DFT results

compound  case  method  remark  thermodynamic threshold (T = 0 K) [eV]
the gas-phase ion-pair formation e⁻ + In(allyl)Me → In(allyl)⁺ + CH3⁻ + e⁻  -  ωB97M-V//ωB97X-D3(BJ)  not checked against measurements  7.70
gas-phase dissociative ionization e⁻ + GaH2(OtBu) → GaH(OtBu) + H⁺ + 2 e⁻  -  B2GP-PLYP-D3(BJ)//ωB97X-D3(BJ)  not checked against measurements  16.84
gas-phase dipolar dissociation e⁻ + ZrCl4(CO) → ZrCl4⁻ + CO⁺ + e⁻  -  PBE0-D3(BJ)//ωB97X-D3(BJ)  not checked against measurements  12.67
gas-phase dissociative ionization e⁻ + Ru(CO)4(SMe2) → Ru(CO)3(SMe2) + CO⁺ + 2 e⁻  -  B2GP-PLYP-D3(BJ)//ωB97X-D3(BJ)  not checked against measurements  15.29
process e⁻ + FeO(OH)2 → FeO(OH) + OH⁻ (dissociative attachment, gas phase)  -  ωB97M-V//ωB97X-D3(BJ)  not checked against measurements; the double hybrid and the other functionals disagree; a ground state's spin is unsure  1.09
process PtI(g) + e⁻ → Pt⁺(g) + I(g) + 2e⁻  -  ωB97M-V//ωB97X-D3(BJ)  not checked against measurements; includes a large, rough spin-orbit shift  11.17
reaction PO2(g) + e⁻ → PO(g) + O⁻(g)  -  r²SCAN-D4//ωB97X-D3(BJ)  not checked against measurements  3.95
process e⁻ + Ge(OAc)2 → Ge(OAc) + OAc⁻ (dissociative attachment, gas phase)  -  B2GP-PLYP-D3(BJ)//ωB97X-D3(BJ)  not checked against measurements  1.00
dissociative electron ionisation of an isolated SiHFI molecule into SiHI⁺, atomic fluorine and 2 outgoing electrons  -  PBE0-D3(BJ)//ωB97X-D3(BJ)  not checked against measurements  13.69
the gas-phase dissociative electron attachment e⁻ + InMe(OtBu) → InMe⁻ + OtBu  -  ωB97M-V//ωB97X-D3(BJ)  not checked against measurements  1.83
dissociative electron ionisation of an isolated ZrCl2I molecule into ZrCl2⁺, atomic iodine and 2 outgoing electrons  -  PBE0-D3(BJ)//ωB97X-D3(BJ)  not checked against measurements  11.00
the gas-phase dissociative ionization e⁻ + InH3(SMe2) → InH2(SMe2)⁺ + H + 2 e⁻  -  CCSD(T)//ωB97X-D3(BJ)  not checked against measurements  8.72
gas-phase dissociative electron attachment e⁻ + Hdmae → CH2NMe2⁻ + CH2OH  parent molecule: 2-dimethylaminoethanol  ωB97M-V//ωB97X-D3(BJ)  not checked against measurements  3.67
gas-phase ion-pair formation e⁻ + AlEt → Al⁺ + C2H5⁻ + e⁻  -  PBE0-D3(BJ)//ωB97X-D3(BJ)  not checked against measurements  9.11
gas-phase dissociative ionization e⁻ + Ru(allyl)(CO)3 → Ru(allyl)(CO)2 + CO⁺ + 2 e⁻  -  ωB97M-V//ωB97X-D3(BJ)  not checked against measurements  15.21
ionizing electron–Hf(NH2)4 collision in the gas phase that yields the Hf(NH2)3 cation, a neutral NH2 fragment and 2 free electrons  -  ωB97M-V//ωB97X-D3(BJ)  not checked against measurements  10.39